Relaxed structures from a DFT study of an O vacancy near the interface of orthorhombic Hf0.5Zr0.5O2(100) on amorphous Al2O3

They can include metastable forms and reference structures, such as a clean host or a free molecule. Learned potentials proposed many of the starting structures, and made any amorphous part.

A reaction's end (Al54HHf25O180Zr25, charge +1), relaxed in r2SCAN:
285
Lattice="11.3069 0 0 0.0483 11.343 0 0 0 24.4208" pbc="T T T"
O 6.188 1.586 0.062
O 3.641 8.201 0.114
O 7.434 8.692 0.115
O 1.386 3.426 0.154
O 4.703 4.457 0.236
O 8.637 6.136 0.162
O 9.887 10.101 0.317
O 9.1 2.194 0.529
O 11.164 6.561 0.531
O 1.979 10.974 0.662
Zr 6.477 11.11 0.939
Zr 8.884 4.261 1.14
Zr 4.16 6.365 1.055
Zr 1.978 1.754 1.175
Zr 11.095 8.436 1.236
Hf 1.07 5.124 1.42
Hf 5.591 3.045 1.472
Hf 7.564 7.219 1.511
Hf 3.376 9.671 1.545
Hf 9.903 0.624 1.561
O 3.839 1.823 1.822
O 1.589 8.565 2.035
O 8.193 10.969 2.002
O 10.674 4.07 2.072
O 5.962 6.16 2.228
O 9.471 7.933 2.403
O 5.161 10.227 2.386
O 0.462 1.131 2.459
O 7.358 3.409 2.547
O 2.816 5.638 2.525
O 6.099 1.228 2.706
O 1.673 3.387 2.754
O 8.398 5.678 2.796
O 3.928 7.98 2.754
O 10.644 10.235 2.791
O 0.412 6.367 3.134
O 7.136 8.54 3.121
O 9.439 1.743 3.229
O 4.909 3.943 3.213
O 2.709 10.901 3.153
Zr 4.393 0.645 3.75
Zr 8.853 9.656 3.724
Zr 11.182 2.894 3.784
Zr 2.139 7.418 3.803
Zr 6.631 5.122 3.877
Hf 7.595 1.826 4.087
Hf 3.106 4.086 4.12
Hf 9.913 6.349 4.086
Hf 5.391 8.614 4.135
Hf 0.855 10.886 4.098
O 3.205 2.017 4.616
O 0.968 8.853 4.635
O 7.743 11.102 4.631
O 10.026 4.319 4.661
O 5.481 6.602 4.713
O 0.185 1.27 5.114
O 2.444 5.817 5.134
O 9.244 8.084 5.089
O 4.734 10.37 5.103
O 6.964 3.516 5.183
O 5.828 1.292 5.375
O 1.338 3.546 5.396
O 8.126 5.817 5.39
O 3.587 8.112 5.392
O 10.387 10.366 5.395
O 8.867 2.005 5.832
O 4.37 4.277 5.839
O 11.152 6.555 5.821
O 6.657 8.832 5.825
O 2.116 11.068 5.832
Zr 1.97 1.781 6.42
Zr 8.77 4.068 6.435
Zr 4.247 6.352 6.437
Zr 11.027 8.623 6.41
Zr 6.532 10.894 6.412
Hf 10.003 0.599 6.729
Hf 0.985 5.132 6.74
Hf 7.796 7.399 6.737
Hf 5.515 2.863 6.759
Hf 3.28 9.68 6.755
O 3.808 1.695 7.294
O 10.61 3.964 7.3
O 6.107 6.237 7.259
O 1.56 8.561 7.287
O 8.347 10.802 7.307
O 0.476 1.095 7.735
O 2.755 5.641 7.724
O 7.282 3.394 7.771
O 9.552 7.935 7.771
O 5.069 10.185 7.801
O 6.169 1.135 8.04
O 8.477 5.655 8.004
O 3.921 7.94 8.013
O 10.676 10.188 8.021
O 1.636 3.371 8.059
O 9.42 1.748 8.485
O 4.913 3.96 8.495
O 0.397 6.267 8.461
O 7.185 8.491 8.465
O 2.703 10.788 8.502
Zr 6.644 5.146 9.036
Zr 2.14 7.369 9.03
Zr 4.41 0.566 9.065
Zr 11.127 2.85 9.07
Zr 8.866 9.7 9.098
Hf 0.843 10.804 9.308
Hf 7.626 1.839 9.432
Hf 3.117 3.988 9.386
Hf 9.908 6.377 9.374
Hf 5.406 8.561 9.423
O 5.383 6.521 9.836
O 3.203 1.947 9.946
O 0.937 8.793 9.913
O 10.079 4.349 10.004
O 7.719 11.157 9.971
O 0.205 1.175 10.314
O 2.455 5.713 10.257
O 7.029 3.572 10.363
O 9.313 8.1 10.426
O 4.751 10.316 10.518
O 8.076 5.877 10.564
O 10.313 10.427 10.632
O 5.747 1.34 10.725
O 1.319 3.462 10.739
O 3.533 8.048 10.676
O 6.797 8.882 11.018
O 8.897 2.005 11.173
O 4.368 4.213 11.232
O 11.134 6.591 11.194
O 2.113 10.896 11.194
Zr 1.884 1.535 11.555
Zr 8.629 4.154 11.678
Zr 4.109 6.261 11.66
Zr 11.069 8.746 11.661
Zr 6.523 10.853 11.718
Hf 0.808 5.034 11.915
Hf 7.889 7.41 11.981
Hf 3.397 9.526 12.129
Hf 10.012 0.603 12.189
Hf 5.332 2.721 12.24
O 5.913 6.834 12.354
O 10.454 4.105 12.675
O 8.449 10.675 12.712
O 3.421 1.96 12.791
O 2.358 5.917 12.753
O 1.512 8.526 12.796
O 0.389 1.628 12.954
O 7.094 3.388 12.986
O 8.325 5.704 13.127
O 9.677 8.079 13.133
O 11.122 10.351 13.116
O 6.101 0.912 13.224
O 5.205 9.788 13.195
O 3.816 7.701 13.449
O 7.386 8.257 13.846
O 9.418 1.964 13.928
O 1.361 3.873 13.923
Al 5.627 7.805 13.907
O 2.864 10.448 13.904
Al 10.965 2.965 13.972
O 4.403 3.803 14.146
Al 2.104 7.162 14.061
Al 8.665 9.51 14.094
Al 2.882 2.897 14.211
Al 1.195 9.925 14.206
Al 7.914 2.734 14.384
O 0.306 6.365 14.476
Al 10.176 7.356 14.747
Al 7.679 5.74 14.772
O 5.926 6.085 14.805
Al 6.376 0.346 14.861
Al 4.2 9.958 15.024
Al 4.467 5.181 15.205
O 1.568 8.431 15.295
O 7.754 10.562 15.261
Al 0.956 4.96 15.421
O 2.752 5.832 15.375
O 10.023 9.057 15.397
O 6.954 1.843 15.505
O 8.09 4.14 15.453
O 5.255 8.532 15.505
O 2.306 2.124 15.585
O 10.802 3.855 15.615
O 0.752 10.991 15.636
O 8.915 6.612 15.749
O 4.983 0.002 15.816
Al 1.596 0.925 16.533
O 3.214 9.951 16.536
Al 10.982 9.986 16.584
Al 9.373 3.968 16.694
O 4.431 4.892 16.959
Al 6.092 8.154 17.018
Al 2.184 8.659 16.953
Al 8.163 10.312 16.96
Al 7.287 2.006 17.198
O 1.157 5.251 17.238
O 9.033 2.322 17.328
O 7.829 8.635 17.336
O 6.635 6.46 17.432
O 9.765 10.898 17.429
Al 2.914 5.688 17.474
Al 4.297 11.024 17.503
O 7.205 0.301 17.717
Al 8.551 6.89 17.66
O 0.391 1.372 17.779
O 3.072 7.413 17.789
O 0.698 9.206 17.815
O 2.738 0.65 17.875
Al 5.921 4.866 17.91
O 5.318 9.442 17.934
O 6.405 3.208 17.985
O 8.979 5.083 18.004
O 10.326 7.167 18.248
Al 10.027 1.171 18.293
Al 0.217 5.882 18.61
O 4.994 0.283 19.058
Al 1.576 1.107 19.182
O 3.079 5.383 19.308
Al 11.333 8.367 19.292
Al 6.835 0.146 19.438
O 1.198 7.048 19.518
Al 4.986 9.271 19.625
O 1.649 2.878 19.73
O 5.797 4.97 19.667
O 7.965 6.812 19.722
O 8.783 0.266 19.821
O 10.179 2.185 19.815
O 10.847 4.783 19.806
Al 3.047 7.279 19.767
O 4.977 7.523 19.869
O 3.209 9.246 19.914
Al 9.026 5.156 19.953
O 0.452 11.215 20.004
O 9.792 8.907 20.095
Al 3.033 3.903 20.224
O 4.411 2.832 20.293
O 8.071 3.743 20.321
Al 6.28 6.478 20.329
O 6.805 1.637 20.385
Al 0.081 3.249 20.434
Al 6.225 3.383 20.398
O 6.444 10.044 20.357
O 2.673 0.59 20.543
Al 4.349 1.088 20.48
Al 10.145 10.606 20.542
Al 8.579 2.038 20.628
Al 2.039 10.29 20.824
O 0.788 9.002 21.016
Al 8.891 7.696 21.123
O 9.312 6.007 21.576
O 3.013 7.203 21.824
O 2.521 4.29 21.941
O 4.983 0.33 21.979
O 7.699 8.647 22.036
O 0.231 2.764 22.138
O 6.367 6.243 22.065
Al 6.262 10.328 22.093
O 6.142 3.526 22.236
O 9.923 10.604 22.268
O 8.71 2.094 22.414
Al 0.279 8.127 22.427
O 0.476 6.381 22.476
O 5.272 8.902 22.525
O 2.807 10.172 22.522
Al 2.136 5.898 22.645
Al 3.583 8.586 22.805
Al 1.824 2.95 22.919
O 9.867 8.015 22.896
Al 6.527 7.756 23.095
Al 3.829 0.137 23.343
Al 7.188 2.501 23.288
Al 10.05 6.034 23.292
Al 10.185 2.503 23.418
Al 6.027 4.967 23.383
Al 8.684 9.526 23.378
O 7.362 10.867 23.372
O 2.776 1.587 23.479
Al 11.072 10.71 23.559
O 10.067 4.262 23.777
O 0.711 9.194 23.765
O 11.157 1.02 24.143
H 1.935 10.598 24.182
O 5.909 6.652 24.326
O 7.137 3.935 24.413
O 2.434 5.848 24.375

A reaction's end (Al54HHf25O180Zr25, charge +1), relaxed in r2SCAN:
285
Lattice="11.3069 0 0 0.0483 11.343 0 0 0 24.4208" pbc="T T T"
O 7.095 3.931 0.028
O 3.742 8.261 0.036
H 4.635 8.671 0
O 6.152 1.571 0.061
O 1.415 3.462 0.135
O 8.597 6.109 0.141
O 7.517 8.682 0.109
O 4.686 4.462 0.235
O 10.085 10.088 0.374
O 9.002 2.172 0.522
O 11.114 6.454 0.516
O 1.765 11.008 0.567
Zr 6.458 11.111 0.957
Zr 1.908 1.714 1.14
Zr 8.866 4.241 1.138
Zr 4.167 6.295 1.093
Zr 11.088 8.332 1.217
Hf 1.062 5.089 1.42
Hf 9.897 0.62 1.547
Hf 5.569 3.02 1.474
Hf 7.564 7.211 1.508
Hf 3.151 9.834 1.522
O 3.796 1.784 1.801
O 1.573 8.554 2.018
O 8.185 10.938 1.95
O 10.66 4.044 2.066
O 5.955 6.135 2.22
O 5.043 10.277 2.324
O 9.435 7.92 2.404
O 0.427 1.138 2.506
O 2.803 5.624 2.534
O 7.324 3.407 2.564
O 6.093 1.219 2.702
O 3.885 8.01 2.701
O 1.645 3.389 2.762
O 8.383 5.666 2.794
O 10.588 10.254 2.855
O 0.386 6.401 3.1
O 7.074 8.571 3.074
O 9.408 1.75 3.225
O 4.876 3.928 3.204
O 2.638 10.934 3.163
Zr 4.37 0.657 3.732
Zr 8.812 9.65 3.715
Zr 11.157 2.89 3.788
Zr 2.131 7.429 3.794
Zr 6.613 5.114 3.882
Hf 7.582 1.837 4.094
Hf 3.078 4.078 4.128
Hf 9.894 6.356 4.081
Hf 5.332 8.622 4.089
Hf 0.781 10.905 4.13
O 3.178 2.015 4.622
O 0.952 8.855 4.63
O 7.726 11.112 4.615
O 10.004 4.327 4.66
O 5.445 6.609 4.685
O 2.418 5.823 5.129
O 9.22 8.088 5.082
O 4.705 10.376 5.074
O 0.14 1.285 5.151
O 6.942 3.522 5.196
O 5.803 1.295 5.37
O 1.32 3.548 5.403
O 8.101 5.825 5.384
O 3.563 8.12 5.378
O 10.371 10.366 5.435
O 8.84 2.011 5.842
O 4.355 4.283 5.836
O 11.131 6.556 5.814
O 6.633 8.838 5.794
O 2.088 11.078 5.844
Zr 1.953 1.785 6.429
Zr 8.755 4.079 6.436
Zr 4.231 6.358 6.425
Zr 11.012 8.62 6.415
Zr 6.514 10.891 6.394
Hf 9.982 0.609 6.748
Hf 0.969 5.138 6.738
Hf 7.771 7.415 6.723
Hf 3.258 9.69 6.747
Hf 5.502 2.866 6.761
O 6.089 6.244 7.247
O 3.792 1.705 7.297
O 10.593 3.971 7.303
O 1.545 8.568 7.287
O 8.321 10.806 7.306
O 2.741 5.65 7.719
O 0.464 1.099 7.755
O 7.27 3.402 7.781
O 9.53 7.942 7.766
O 5.051 10.195 7.785
O 6.154 1.144 8.04
O 8.46 5.665 7.998
O 3.908 7.948 8.006
O 10.654 10.194 8.04
O 1.619 3.382 8.061
O 9.405 1.756 8.495
O 4.901 3.97 8.492
O 0.382 6.281 8.456
O 7.165 8.502 8.452
O 2.69 10.79 8.505
Zr 6.632 5.154 9.033
Zr 2.13 7.378 9.027
Zr 4.396 0.57 9.061
Zr 11.116 2.856 9.076
Zr 8.847 9.706 9.1
Hf 0.829 10.814 9.313
Hf 7.609 1.85 9.436
Hf 3.106 3.997 9.383
Hf 9.894 6.385 9.369
Hf 5.392 8.571 9.417
O 5.372 6.532 9.829
O 3.191 1.955 9.939
O 0.933 8.802 9.916
O 10.065 4.359 10.001
O 7.715 11.171 9.974
O 0.19 1.183 10.327
O 2.443 5.723 10.254
O 7.005 3.582 10.377
O 9.309 8.107 10.425
O 4.747 10.322 10.514
O 8.065 5.887 10.56
O 10.305 10.432 10.642
O 5.738 1.343 10.725
O 1.31 3.471 10.738
O 3.527 8.057 10.675
O 6.8 8.893 11.006
O 8.887 2.016 11.177
O 4.36 4.226 11.224
O 11.126 6.6 11.192
O 2.11 10.905 11.199
Zr 1.881 1.545 11.556
Zr 8.625 4.165 11.679
Zr 4.108 6.271 11.655
Zr 11.068 8.755 11.664
Zr 6.522 10.863 11.72
Hf 0.807 5.048 11.911
Hf 7.891 7.423 11.978
Hf 3.397 9.537 12.128
Hf 10.01 0.614 12.189
Hf 5.344 2.741 12.225
O 5.915 6.847 12.346
O 10.454 4.115 12.67
O 2.358 5.928 12.75
O 8.447 10.683 12.719
O 3.432 1.974 12.772
O 1.514 8.538 12.798
O 0.389 1.635 12.958
O 7.097 3.401 12.991
O 8.329 5.719 13.121
O 9.684 8.091 13.145
O 11.121 10.361 13.125
O 6.119 0.927 13.229
O 5.209 9.799 13.191
O 3.821 7.71 13.446
O 7.391 8.271 13.844
O 9.416 1.975 13.927
O 1.367 3.879 13.917
Al 5.632 7.812 13.901
O 2.872 10.455 13.909
Al 10.963 2.976 13.966
O 4.417 3.823 14.121
Al 2.111 7.169 14.06
Al 8.677 9.52 14.1
Al 2.899 2.916 14.189
Al 1.202 9.929 14.207
Al 7.91 2.737 14.389
O 0.316 6.375 14.474
Al 7.687 5.756 14.767
O 5.936 6.1 14.799
Al 10.189 7.367 14.757
Al 6.399 0.349 14.863
Al 4.213 9.963 15.023
Al 4.483 5.186 15.199
O 1.583 8.435 15.297
O 7.783 10.573 15.282
O 8.083 4.154 15.442
Al 0.964 4.965 15.413
O 2.764 5.828 15.371
O 10.039 9.067 15.416
O 6.972 1.839 15.527
O 5.269 8.538 15.498
O 2.358 2.122 15.559
O 10.803 3.873 15.601
O 0.773 10.992 15.645
O 8.928 6.615 15.751
O 5.061 11.337 15.822
Al 1.664 0.918 16.507
O 3.235 9.949 16.541
Al 11.013 9.984 16.603
Al 9.37 4 16.671
O 4.453 4.886 16.949
Al 6.117 8.154 17.004
Al 2.209 8.649 16.953
Al 8.203 10.319 16.982
Al 7.312 2 17.222
O 1.164 5.239 17.229
O 9.064 2.34 17.285
O 7.855 8.64 17.341
O 6.648 6.464 17.429
Al 2.925 5.667 17.462
O 9.809 10.92 17.462
Al 4.337 11.016 17.508
O 0.471 1.415 17.743
Al 8.559 6.895 17.679
O 7.279 0.305 17.78
O 3.095 7.393 17.779
O 0.723 9.187 17.823
O 2.793 0.658 17.858
Al 5.937 4.865 17.915
O 5.343 9.429 17.926
O 6.43 3.211 17.988
O 8.974 5.086 18.003
Al 10.117 1.224 18.194
O 10.332 7.162 18.265
Al 0.216 5.86 18.605
O 5.029 0.251 19.069
Al 1.638 1.11 19.166
O 3.106 5.351 19.29
Al 0.05 8.35 19.312
Al 6.881 0.102 19.497
O 1.215 7.009 19.497
Al 4.996 9.26 19.612
O 1.653 2.864 19.741
O 5.832 4.967 19.678
O 7.977 6.823 19.719
Al 3.06 7.238 19.741
O 10.168 2.105 19.774
O 10.839 4.738 19.782
O 4.991 7.511 19.877
O 3.226 9.212 19.912
Al 9.028 5.136 19.957
O 0.508 11.199 19.969
O 8.732 0.165 20.067
O 9.836 8.915 20.143
Al 3.041 3.886 20.234
O 4.426 2.825 20.311
O 8.101 3.7 20.319
Al 6.301 6.479 20.337
O 6.777 1.625 20.397
Al 0.059 3.199 20.41
Al 6.245 3.377 20.413
O 6.421 10.005 20.387
O 2.726 0.577 20.514
Al 4.411 1.072 20.504
Al 8.572 1.97 20.646
Al 10.23 10.612 20.659
Al 2.031 10.29 20.763
O 0.834 8.953 20.991
Al 8.908 7.705 21.123
O 9.315 6.004 21.566
O 3.032 7.136 21.774
O 2.517 4.283 21.944
O 4.98 0.286 22.028
O 7.758 8.704 22.045
O 0.199 2.747 22.12
O 6.428 6.254 22.078
Al 6.318 10.315 22.128
O 6.173 3.533 22.251
O 8.7 2.068 22.42
Al 0.275 8.114 22.417
O 2.771 10.143 22.441
O 10.295 10.58 22.413
O 0.466 6.351 22.451
Al 2.122 5.885 22.647
Al 3.563 8.584 22.612
O 5.301 8.884 22.578
Al 1.792 2.946 22.897
O 9.879 7.993 22.928
Al 6.63 7.759 23.102
Al 3.71 0.089 23.32
Al 7.204 2.486 23.327
Al 10.051 6.002 23.285
O 2.73 1.579 23.434
Al 10.161 2.466 23.42
Al 6.041 4.975 23.386
Al 8.856 9.588 23.401
O 7.446 10.876 23.39
O 10.028 4.224 23.771
O 0.841 8.948 23.832
Al 0.247 10.693 23.806
O 11.153 1.116 24.229
O 5.886 6.7 24.327
O 2.442 5.938 24.383

A reaction's end (Al54HHf25O180Zr25, charge +1), relaxed in r2SCAN:
285
Lattice="11.3069 0 0 0.0483 11.343 0 0 0 24.4208" pbc="T T T"
O 6.239 1.558 0.095
O 1.357 3.467 0.149
O 3.648 8.226 0.097
O 7.437 8.767 0.144
O 8.635 6.161 0.161
O 4.732 4.487 0.254
O 9.94 10.128 0.313
O 2.432 11.157 0.416
O 9.158 2.207 0.542
O 11.169 6.553 0.533
Zr 6.565 11.065 0.969
Zr 2.01 1.751 1.112
Zr 8.896 4.279 1.136
Zr 4.175 6.39 1.057
Zr 11.079 8.427 1.222
Hf 1.087 5.13 1.419
Hf 5.608 3.034 1.467
Hf 7.562 7.245 1.508
Hf 3.277 9.692 1.501
Hf 9.96 0.637 1.554
O 3.867 1.859 1.806
O 1.569 8.642 2.042
O 8.237 10.999 2.002
O 10.676 4.107 2.09
O 5.959 6.214 2.254
O 5.109 10.263 2.278
O 0.512 1.115 2.427
O 9.459 7.951 2.398
O 7.375 3.413 2.546
O 2.827 5.654 2.518
O 6.126 1.215 2.718
O 1.678 3.408 2.755
O 8.395 5.696 2.793
O 3.907 7.995 2.76
O 10.65 10.245 2.806
O 0.42 6.414 3.121
O 7.125 8.605 3.098
O 9.472 1.75 3.227
O 4.931 3.958 3.209
O 2.702 10.899 3.151
Zr 4.399 0.642 3.724
Zr 8.875 9.659 3.742
Zr 11.2 2.902 3.777
Zr 2.149 7.423 3.813
Zr 6.641 5.122 3.872
Hf 7.618 1.83 4.085
Hf 3.121 4.084 4.109
Hf 9.925 6.345 4.081
Hf 5.389 8.591 4.122
Hf 0.868 10.886 4.101
O 3.222 2.018 4.604
O 7.773 11.114 4.632
O 10.048 4.325 4.666
O 5.496 6.603 4.728
O 0.986 8.858 4.65
O 0.2 1.269 5.104
O 2.454 5.818 5.127
O 9.256 8.079 5.082
O 4.756 10.36 5.061
O 6.976 3.517 5.181
O 5.839 1.288 5.373
O 1.354 3.546 5.396
O 8.137 5.816 5.39
O 3.596 8.107 5.404
O 10.396 10.361 5.405
O 8.884 2.012 5.831
O 4.379 4.277 5.838
O 11.166 6.557 5.817
O 6.673 8.832 5.813
O 2.137 11.073 5.832
Zr 1.981 1.782 6.415
Zr 8.777 4.07 6.436
Zr 4.254 6.345 6.444
Zr 11.036 8.618 6.417
Zr 6.54 10.891 6.399
Hf 10.009 0.599 6.729
Hf 0.991 5.129 6.738
Hf 7.798 7.398 6.736
Hf 5.524 2.858 6.753
Hf 3.284 9.678 6.754
O 3.815 1.697 7.293
O 10.617 3.967 7.302
O 6.114 6.24 7.264
O 1.566 8.568 7.296
O 8.35 10.806 7.307
O 0.484 1.093 7.727
O 2.756 5.641 7.723
O 7.288 3.392 7.77
O 9.553 7.934 7.768
O 5.072 10.186 7.784
O 6.175 1.133 8.041
O 8.482 5.653 8.006
O 3.926 7.938 8.02
O 10.678 10.187 8.026
O 1.642 3.37 8.059
O 9.426 1.747 8.485
O 4.918 3.962 8.492
O 0.4 6.271 8.458
O 7.186 8.495 8.462
O 2.71 10.787 8.504
Zr 6.649 5.143 9.037
Zr 2.144 7.367 9.035
Zr 4.415 0.564 9.062
Zr 11.134 2.848 9.069
Zr 8.868 9.699 9.098
Hf 0.85 10.799 9.306
Hf 7.632 1.835 9.431
Hf 3.124 3.984 9.386
Hf 9.913 6.374 9.375
Hf 5.41 8.557 9.424
O 5.389 6.519 9.839
O 3.209 1.944 9.946
O 0.941 8.791 9.917
O 10.085 4.348 10.005
O 7.724 11.156 9.975
O 0.212 1.17 10.306
O 2.459 5.709 10.256
O 7.034 3.567 10.361
O 9.316 8.097 10.425
O 4.756 10.312 10.514
O 8.079 5.875 10.565
O 10.314 10.426 10.636
O 5.75 1.336 10.727
O 1.322 3.459 10.738
O 3.536 8.045 10.681
O 6.804 8.881 11.018
O 8.902 2.002 11.174
O 4.373 4.211 11.231
O 11.138 6.59 11.194
O 2.119 10.892 11.197
Zr 1.884 1.531 11.553
Zr 8.63 4.151 11.679
Zr 4.112 6.258 11.662
Zr 11.07 8.745 11.664
Zr 6.524 10.851 11.721
Hf 0.809 5.03 11.913
Hf 7.892 7.408 11.983
Hf 3.4 9.523 12.133
Hf 10.009 0.597 12.192
Hf 5.332 2.717 12.238
O 5.915 6.837 12.355
O 10.454 4.103 12.673
O 8.447 10.673 12.723
O 3.421 1.957 12.788
O 2.358 5.914 12.752
O 1.515 8.524 12.797
O 0.385 1.625 12.951
O 7.094 3.383 12.985
O 8.325 5.7 13.127
O 9.677 8.077 13.134
O 11.124 10.348 13.118
O 6.102 0.91 13.229
O 5.208 9.784 13.195
O 3.817 7.697 13.452
O 9.412 1.96 13.93
O 1.357 3.871 13.916
Al 5.626 7.807 13.909
O 7.387 8.254 13.852
O 2.866 10.444 13.912
Al 10.959 2.961 13.968
O 4.405 3.8 14.136
Al 2.105 7.158 14.061
Al 8.659 9.509 14.106
Al 2.882 2.899 14.203
Al 1.196 9.919 14.209
Al 7.906 2.726 14.386
O 0.305 6.365 14.475
Al 10.174 7.353 14.748
Al 7.677 5.737 14.769
O 5.926 6.085 14.803
Al 6.37 0.343 14.867
Al 4.194 9.956 15.04
Al 4.472 5.174 15.199
O 1.575 8.428 15.295
O 7.747 10.56 15.277
Al 0.948 4.953 15.413
O 2.753 5.818 15.372
O 10.02 9.054 15.398
O 6.949 1.839 15.516
O 8.078 4.136 15.451
O 5.253 8.533 15.51
O 2.304 2.125 15.573
O 10.792 3.852 15.608
O 0.748 10.986 15.64
O 8.912 6.606 15.748
O 4.977 0.003 15.825
Al 1.594 0.929 16.522
O 3.215 9.948 16.553
Al 10.972 9.985 16.588
Al 9.362 3.965 16.689
O 4.437 4.875 16.949
Al 6.087 8.153 17.026
Al 2.18 8.655 16.957
Al 8.147 10.313 16.982
Al 7.278 2.001 17.211
O 1.15 5.24 17.226
O 9.025 2.319 17.325
O 7.828 8.628 17.341
Al 2.912 5.675 17.445
O 6.624 6.456 17.433
O 9.756 10.898 17.439
Al 4.292 11.031 17.517
O 7.195 0.301 17.75
Al 8.539 6.881 17.658
O 0.386 1.392 17.759
O 3.08 7.397 17.761
O 0.684 9.19 17.81
O 2.732 0.661 17.867
Al 5.916 4.858 17.918
O 5.342 9.46 17.942
O 6.396 3.196 18.011
O 8.954 5.073 18
O 10.311 7.152 18.248
Al 10.03 1.174 18.28
Al 0.211 5.872 18.597
O 4.969 0.283 19.089
Al 1.563 1.112 19.166
O 3.083 5.376 19.276
Al 11.316 8.35 19.29
Al 6.816 0.143 19.474
O 1.196 7.035 19.493
Al 4.973 9.281 19.626
O 1.634 2.878 19.727
O 5.792 4.968 19.676
O 7.953 6.799 19.724
Al 3.045 7.269 19.727
O 10.166 2.16 19.814
O 10.828 4.774 19.785
O 3.182 9.232 19.825
O 8.749 0.247 19.868
O 4.975 7.532 19.865
O 0.434 11.192 19.949
Al 9.011 5.147 19.951
O 9.773 8.903 20.089
Al 3.019 3.911 20.21
O 4.391 2.835 20.301
O 8.065 3.724 20.325
Al 6.267 6.479 20.338
O 6.775 1.624 20.443
Al 0.059 3.244 20.416
Al 6.21 3.378 20.409
O 6.389 10.069 20.425
O 2.637 0.575 20.528
Al 4.311 1.094 20.515
Al 10.142 10.598 20.547
Al 8.567 2.017 20.647
Al 2.012 10.254 20.743
O 0.764 8.979 20.992
Al 8.889 7.685 21.111
O 9.319 6.008 21.573
O 3.021 7.202 21.787
O 2.488 4.347 21.901
O 4.844 0.355 22.065
O 0.196 2.794 22.126
O 6.344 6.256 22.075
O 7.731 8.619 22.05
Al 6.154 10.417 22.145
O 6.136 3.535 22.246
O 10.015 10.606 22.286
O 8.711 2.091 22.432
Al 0.289 8.146 22.444
O 2.777 10.096 22.402
O 0.478 6.399 22.477
Al 2.137 5.933 22.635
O 5.272 8.921 22.555
Al 3.58 8.566 22.776
Al 1.773 3.055 22.898
O 9.888 8.024 22.933
Al 6.54 7.783 23.093
Al 3.466 0.139 23.282
Al 7.176 2.491 23.286
Al 10.054 6.052 23.292
O 7.369 10.886 23.339
O 2.788 1.753 23.372
Al 10.19 2.515 23.424
Al 6.043 4.979 23.392
Al 8.716 9.556 23.351
Al 11.197 10.707 23.578
O 10.059 4.279 23.775
O 0.767 9.167 23.807
O 11.233 1.027 24.159
O 5.945 6.685 24.345
H 4.704 10.686 24.33
O 7.151 3.929 24.412
O 2.454 5.872 24.364
